1. Si3N4 on Si(001), Si atom (bonded to 1 H at 1.48 Å, 2 N at 1.73 to 1.75 Å and 1 Si at 2.41 Å; bonded to the added H; 0.2 Å into the amorphous Si3N4 from the interface) at interstitial H (charge -1; 0.8 Å into the Si from the interface) in a stack: PBEsol ΔSCF on HSE06 geometries (remark: atoms' shifts narrowly missed their lab check; one small model of the interface; the frozen core made Si's shifts 12% too large in test molecules; includes this model's interface dipole) Si 2p binding energy shift with respect to the average in the interior of defect-free silicon 0.56 eV, initial-state (IS) core-level shift ΔE_IS of Si 2p, with the mean binding energy inside the defect-free silicon taken as zero -0.11 eV, final-state component of the Si 2p CLS (vs. defect-free Si interior average) 0.67 eV
2. Si nitride Si-N scission by H3PO4 (Si(NH2)2(OH)-NHSiH3 cluster, aqueous phase), 6 added explicit waters, c(etchant) = 1 mol/L, along the associative path: ωB97M-V/SMD//B3LYP-D4 (remark: this method missed its lab check; probably overstates the barrier, as another protonated group would leave first; another path, with a much lower barrier, may be taken instead; ωB97M-V's Si-N barriers are far below those from measured etch rates) largest free energy barrier at 25 °C measured from the reactants or any preceding minimum 40.6 kJ/mol, log10 k (Eyring, per bond, k in s⁻¹, 25 °C, 1 M etchant) 5.7
3. fluorinated wurtzite ZnO(10-10), with 11.9 F per nm², Cl atom (bonded to 2 Zn of the surface) of reacted AlCl3 (split into AlCl2 (on F and O) and Cl (on Zn)), coverage 0.75 per nm²: r2SCAN on r2SCAN+rVV10 geometries (remark: the surface is metastable, as it has a lower form; other products may be lower) Bader atomic charge q(Cl) in the electronic ground state -0.58 e, QTAIM charge of Cl in the presence of the core hole, including the hole's charge 0.07 e, increase in the adsorbate's Bader electron population with the core hole (an overestimate of the charge transfer) 0.32
4. amorphous SiO2 with 4.1 OH/nm², band of the antisymmetric deformation of CH3 bonded to C (mixed with the scissor of CH2 bonded to two C; 2 modes per cell) at the reacting site after the step O-H* + O-Si(nPr)Cl2* → (O)2Si(nPr)Cl* + HCl (earlier: Si(nPr)Cl3 binds at O-H and loses Cl as HCl), in-plane cell area of 1.5 nm²: rev-vdW-DF2 (remark: such values missed their lab check in r2SCAN+rVV10; one small patch, and a learned potential made the glass; the product may have lower forms) intensity-weighted harmonic frequency ΣI_iω_i/ΣI_i 1446 cm-1
5. Be at the coincidence interface of Cu(111) with β-Si3N4(0001), most stable site, one solute atom per 0.50 nm², matched at 9:1 surface cells, rotated by 0°, Si3N4 strained by -0.3% and -0.3%: r2SCAN (remark: an idealized interface, with no sites tried inside the Si3N4) solute-to-nearest-N distance for the Be solute 1.67 Å, Bader charge on the Be solute atom 1.44 e, site volume of the Be solute from Voronoi tessellation 11.2 Å³
6. a-InGaZnO4 cooled at a rate of 3 × 10¹² K/s, Ga atom (neighbours O at 1.84, 1.87 and 1.89 Å; H at 1.52 Å; nearest metal Zn at 2.97 Å; 1.52 Å from the defect) at an O vacancy with one H 3.7 Å away (charge -1; as H on metal; the missing O was bonded to 1 In, 1 Ga and 2 Zn; the metals nearest to the vacant site are Ga at 1.2 Å, Ga at 1.7 Å, Ga at 2.8 Å, Zn at 3.0 Å and In at 3.3 Å): LAK on r2SCAN geometries (remark: such values missed their lab check; a learned potential made the glass; it may ionize in a larger cell; metals trap two of the electrons, and in HSE06 such forms are almost never as stable as charge +1) C_Q (e²qQ/h) of ⁷¹Ga -28.2 MHz, electric-field-gradient (EFG) asymmetry η 0.85
7. otherwise H-covered Si(001)-2×1, reaction Ge2H5* + H* → GeH2* + GeH4(g) (elimination from an adsorbed fragment; the group's GeH3 leaves with the other site's H, and its Ge atom bonds to that site) at the two atoms of one dimer (Ge-Ge2H5 and Ge-H), 2.36 nm² cell: r2SCAN+rVV10 (remark: not checked against measurements) activation energy E_a 2.37 eV
8. reaction MoO2(acac)2* → MoO2(CH3C(O)CC(CH3)O)(acac)* + H* on Mo(110) precovered with 24.0 B per nm², 1.75 nm² cell, acac: acetylacetonate: optB88-vdW//rev-vdW-DF2 (remark: the same calculation in rev-vdW-DF2 missed its lab check on clean surfaces' barriers; a ligand has nearly left the adsorbed molecule; the barrier may be too high, as the path starts above the reactants' lowest state; the search may have missed a lower arrangement of the layer) activation energy from the adsorbed reactant 1.90 eV
9. a-GeS2, reaction Ge-S + HCl → Ge-Cl + H-S of one molecule with one Ge-S bond, no molecule present yet, one scissile bond of 2.15 Å chosen for a low-energy TS, Ge to be attacked linked to 3 S, leaving-group S linked to 2 Ge at 105° to that bond: r2SCAN+rVV10 (remark: a learned potential made the glass) Bader effective charge of the Ge being attacked 1.31 e, Bader charge of the leaving sulfur -0.62 e
10. reaction ZrCl4(OH2)(g) + e⁻ → ZrCl4⁻(g) + H2O⁺(g) + e⁻: CCSD(T)//ωB97X-D3(BJ) (remark: not checked against measurements) thermodynamic threshold energy at 0 K 11.59 eV
11. c-BN, boron-site cobalt, neutral charge state, spin magnetic moment 2 μ_B: r2SCAN (remark: rough, as its electronic state depends on the k-points) Co–N interatomic distance (4 closest N neighbours) 1.78 Å
12. initially bare α-MoO3(010), after replacing 5.4 O per nm² by S, surface area of 1.29 nm² per cell: RPBE//r2SCAN+rVV10 (remark: the slab may be too thin) change in the vacuum level from the unmodified surface, with potentials aligned deep in the slab -0.78 eV